We ran ωB97X on a neutral sulfur-site vacancy (V_{S}) (site 1 of 5) in monoclinic lead zinc sulfide (Pb3Zn2S5) (Cm) (30 atoms per supercell) (remark: doubtful) and found that its calculated largest spacing between adjacent energy levels near the Fermi level is 2.942 eV and its calculated energy gap between occupied and unoccupied states is 2.942 eV.

When the (100) surface of BaNbRhAs2 (I-4m2) (10.2 Å film) is calculated with WC, the work function Φ is 3.4 eV.

When orthorhombic MgSiSbAs (I212121) is calculated with r2SCAN meta-GGA, the B0 is 55 GPa.

When the (11-20) face of rhombohedral Pt3Cu4 intermetallic (R3m) (film 5.3 angstroms in thickness) is calculated with MEAM (force field), the surface formation energy is 1.8 J/m^2.

We ran DD-r²SCANH on a tungsten dopant on a tantalum site (W_{Ta}) in rhombohedral potassium lanthanum tantalum oxide (KLa2TaO6) (R3) (on 1 of 4 sublattice sites) and found that its calculated largest spacing between adjacent energy levels near the Fermi level is 2.998 eV, its calculated energy gap between occupied and unoccupied states is 2.557 eV, its cell spin magnetic moment is 1 μ_B and its maximum site-projected spin moment is 0.679 μ_B.

When monoclinic titanium tantalum niobium carbide (TiTaNb3C4) (Cm) is calculated with PET-OMat-S (machine-learned potential), the formation energy is -0.7 eV atom⁻¹.

We ran DFT (PBEsol) on tetragonal cobalt aluminum boride (Co8AlB3) (P422) and found that its net spin moment is 0.6 μ_B/atom.

When Sr substituting for Sc in ScAlO3 perovskite (Pnma) (1 in 8) is calculated with r²SCAN+rVV10, the cell spin magnetic moment is 1 μ_B and the maximum site-projected spin moment is 0.156 μ_B.

When a lead dopant on a tin site (Pb_{Sn}) (site 2 of 6) in monoclinic Sn3GeSi2 (Cm) (on 1 of 18 sublattice sites) is calculated with r2SCAN meta-GGA, the ΔE_sub is 0.5 eV.

We ran DFT (PBEsol) on Rb2Tl4TaNbSe8 (P-42m) and found that its optical absorption threshold at 10 per micron is 2.377 eV, its reflectance at 589 nm is 31.54 %, its n at 589 nm is 3.561, its k (589 nm) is 0.068, its n at 193 nm is 1.290 and its k (193 nm) is 1.772.

We ran r2SCAN meta-GGA on tetragonal Au2ZnAt4 (I-42m) (remark: doubtful: it includes the strain energy of another functional's geometry) and found that its formation energy is -0.4 eV atom⁻¹.

We ran optB88-vdW on an isolated sheet of monoclinic W3Mo2S7Se3 (Cm) (2 monolayers) and found that its effective mass of electrons is 0.47 m0.